At the PET-OMAD-S (machine-learned potential) level, a neutral lead antisite on the germanium site in PbGe2Br6 (R-3m) (36-atom supercell, referenced to the pure elements) (remark: doubtful: it includes the strain energy of another functional's geometry) shows a formation energy of -0.91 eV.
At the r²SCAN level, a neutral missing chlorine atom in Al2Te2ClBr (Cm) (36-atom supercell, referenced to the pure elements) (remark: doubtful: it includes the strain energy of another functional's geometry) shows a formation energy of 3.50 eV.
According to DFT-LDA, a neutral As-on-Te antisite (6-fold site) in a sheet of As2Te3 (35-atom cell, As-rich) (remark: doubtful: it includes the strain energy of another functional's geometry) has a formation energy of 1.29 eV.
According to r2SCAN+D3(BJ), a neutral Ca vacancy in CaSO4 (I41/a) (24-atom cell, from the pure elements) has a formation energy of 11.66 eV.